DFT results

Crystal  Space group  Case  Method  Remark  m_e* [m0]
Mo2WS3Se3  Cm  -  PBE+D3(BJ)  doubtful  0.56
Ga3InSe4  Cm  free-standing 2D crystal, 2 layers  PBE+D3(BJ)  -  0.14